compound  symmetry  method  shrinkage by the RPA [%]
ordered Cs0.5Rb0.5At  #141  derived from r²SCAN and from the RPA on the volume (on PBEsol's orbitals)  5.0